Relaxed structures from a DFT study of these cases:
- H2 adsorbed on amorphous WO3 with 4.1 OH per nm² (a model of tungsten's native oxide), carrying the product of O-H* + Mo(MeCp)(CO)2(NO) → O-Mo(CO)2(NO)* + MeCpH
- the reaction Mo(CO)2(NO)* + H2 → Mo(CO)(NO)(H2)* + CO on amorphous WO3 with 4.1 OH per nm² (a model of tungsten's native oxide), carrying the product of O-H* + Mo(MeCp)(CO)2(NO) → O-Mo(CO)2(NO)* + MeCpH
- the reaction Mo(CO)2(NO)* + H2 → MoH(CO)2(NO)* + H* (with that H on an atom that held the fragment) on amorphous WO3 with 4.1 OH per nm² (a model of tungsten's native oxide), carrying the product of O-H* + Mo(MeCp)(CO)2(NO) → O-Mo(CO)2(NO)* + MeCpH

They can include metastable forms and reference structures, such as a clean host or a free molecule. Learned potentials proposed many of the starting structures, and made any amorphous part.

A slab (C2H5MoNO78W24), relaxed in r2SCAN+rVV10 with the first 41 atoms held:
111
Lattice="13 0 0 -6.5 11.2583 0 0 0 30" pbc="T T F"
O 9.265 6.312 6
O 4.03 7.802 6.834
O 5.082 1.396 6.901
O 6.802 7.093 6.996
W 8.525 6.497 7.505
O 9.619 2.319 7.848
W 5.19 7.299 7.954
O -4.59 11.031 8.09
O 8.461 4.839 8.161
O -3.351 7.589 8.39
W 5.209 1.922 8.495
O -0.436 8.037 8.542
O 4.078 3.421 8.591
O 6.772 2.964 8.651
O 0 2.267 8.779
O 4.562 5.848 8.786
O 1.914 5.646 9.039
W 8.707 3.062 9.056
O 5.324 8.605 9.173
O 6.236 0.538 9.312
O -2.498 9.728 9.434
O 3.776 1.086 9.534
O 7.17 6.813 9.628
W -1.751 8.041 9.59
W 3.144 4.679 9.686
W -3.952 10.958 9.659
O -5.116 9.355 10.006
O -2.032 6.262 10.066
O 8.383 1.628 10.191
O 9.856 3.882 10.182
O 2.038 3.284 10.321
W 0.402 2.379 10.408
O 1.269 0.734 10.642
W 6.707 8.163 10.662
O -0.513 4.042 10.75
W 7.045 0.512 11.014
O 11.819 1.503 11.228
O 2.555 7.682 11.188
O 1.342 10.29 11.179
O 3.686 5.254 11.292
O -0.996 8.367 11.286
O 5.692 9.827 11.343
W -1.923 4.937 11.467
O 5.263 7.296 11.643
O 5.369 0.168 11.724
O -3.511 10.406 11.755
O 9.24 5.73 12.035
O 7.743 7.869 12.201
W 5.118 11.239 12.231
O -0.987 6.119 12.44
W 3.576 7.037 12.366
O 7.216 1.646 12.519
O 3.265 1.722 12.579
O 3.464 10.972 12.733
O 10.625 3.784 12.792
W 3.876 0.17 12.91
O 0.591 2.834 12.917
W -0.716 8.174 13.172
W 8.762 6.782 13.382
O -2.702 7.669 13.413
O 0.997 8.708 13.37
O 2.338 5.999 13.472
O 3.564 8.433 13.589
O -1.41 9.699 13.644
O 12.595 0.004 13.688
O 4.61 5.81 14.047
O 7.181 5.876 13.972
O 5.282 0.911 14.236
W 6.785 1.872 14.339
O 8.599 2.827 14.284
O 6.07 3.466 14.391
O -3.788 10.954 14.432
O 7.939 0.017 14.475
W 2.402 9.778 14.46
W 0.664 3.257 14.595
O 9.575 5.471 14.732
O 10.9 1.782 14.814
O 2.552 3.493 14.758
W 10.127 3.596 14.767
O -0.577 7.182 14.825
O -0.953 4.083 14.851
O 8.241 8.196 14.87
H -1.388 6.691 15.034
W 3.042 5.3 15.093
O 3.985 10.443 15.337
W 6.039 5.48 15.371
H 0.462 5.821 15.453
O 0.385 1.784 15.561
O 1.079 5.062 15.569
W -4.613 9.829 15.585
W 11.782 0.454 15.752
O 1.819 9.002 15.875
O 6.755 10.472 16.137
O 7.086 1.844 16.242
O 4.441 4.669 16.15
O 2.882 6.744 16.191
O 6.027 6.965 16.184
H 2.29 7.544 16.237
O 9.935 3.647 16.531
O 7.267 4.557 16.549
H 7.283 3.568 16.579
H 7.611 1.159 16.67
O -3.569 9.723 16.915
Mo 9.227 5.535 17.176
O 11.364 0.86 17.339
C -2.013 6.307 17.595
N 8.401 7.029 17.753
O -0.983 6.74 17.868
O 7.799 7.922 18.2
C 9.169 4.974 19.048
O 9.144 4.664 20.151

A slab (C2H5MoNO78W24), relaxed in r2SCAN+rVV10 with the first 41 atoms held:
111
Lattice="13 0 0 -6.5 11.2583 0 0 0 30" pbc="T T F"
O 9.265 6.312 6
O 4.03 7.802 6.834
O 5.082 1.396 6.901
O 6.802 7.093 6.996
W 8.525 6.497 7.505
O 9.619 2.319 7.848
W 5.19 7.299 7.954
O -4.59 11.031 8.09
O 8.461 4.839 8.161
O -3.351 7.589 8.39
W 5.209 1.922 8.495
O -0.436 8.037 8.542
O 4.078 3.421 8.591
O 6.772 2.964 8.651
O 0 2.267 8.779
O 4.562 5.848 8.786
O 1.914 5.646 9.039
W 8.707 3.062 9.056
O 5.324 8.605 9.173
O 6.236 0.538 9.312
O -2.498 9.728 9.434
O 3.776 1.086 9.534
O 7.17 6.813 9.628
W -1.751 8.041 9.59
W 3.144 4.679 9.686
W -3.952 10.958 9.659
O -5.116 9.355 10.006
O -2.032 6.262 10.066
O 8.383 1.628 10.191
O 9.856 3.882 10.182
O 2.038 3.284 10.321
W 0.402 2.379 10.408
O 1.269 0.734 10.642
W 6.707 8.163 10.662
O -0.513 4.042 10.75
W 7.045 0.512 11.014
O 11.819 1.503 11.228
O 2.555 7.682 11.188
O 1.342 10.29 11.179
O 3.686 5.254 11.292
O -0.996 8.367 11.286
O 5.685 9.822 11.345
W -1.934 4.928 11.472
O 5.255 7.284 11.635
O 5.374 0.187 11.736
O -3.503 10.401 11.765
O 9.222 5.746 11.987
O 7.701 7.85 12.213
W 5.106 11.239 12.223
O -1.004 6.117 12.449
W 3.58 7.04 12.362
O 7.237 1.672 12.517
O 3.243 1.701 12.618
O 3.452 10.976 12.726
O 10.621 3.763 12.78
W 3.873 0.154 12.934
O 0.624 2.847 12.923
W -0.719 8.168 13.167
W 8.779 6.772 13.371
O -2.724 7.718 13.364
O 1.001 8.679 13.36
O 2.404 5.978 13.494
O 3.569 8.443 13.581
O -1.38 9.708 13.648
O 12.584 0.019 13.677
O 7.248 5.833 14.08
O 5.297 0.928 14.217
O 4.671 5.887 14.172
W 6.806 1.87 14.33
O 8.603 2.873 14.369
O 6.082 3.464 14.45
W 2.399 9.775 14.447
O 7.923 0.009 14.451
O -3.742 10.929 14.488
W 0.697 3.255 14.603
O 9.682 5.482 14.574
O 10.897 1.8 14.808
O 2.58 3.503 14.802
W 10.139 3.673 14.795
O -0.607 7.179 14.827
O -0.935 4.063 14.856
O 8.246 8.183 14.878
H -1.421 6.691 15.029
W 3.076 5.316 15.145
O 3.953 10.459 15.333
H 0.465 5.833 15.399
O 1.086 5.081 15.55
W 6.093 5.44 15.461
O 0.4 1.776 15.557
W -4.661 9.815 15.594
W 11.752 0.483 15.732
O 1.809 8.993 15.859
O 6.686 10.436 16.076
O 7.039 1.753 16.249
O 4.443 4.672 16.221
H 2.291 7.561 16.237
O 2.873 6.749 16.254
O 6.226 6.852 16.387
H 7.068 3.382 16.615
O 9.971 3.729 16.567
H 7.447 0.992 16.675
O 7.182 4.365 16.696
O -3.769 9.704 17.03
O -2.778 7.166 17.153
O 11.363 0.885 17.332
C -3.443 6.288 17.453
Mo 8.783 4.495 18.11
C 8.339 2.639 18.842
O 8.131 1.615 19.308
N 7.877 5.266 19.464
O 7.307 5.779 20.346
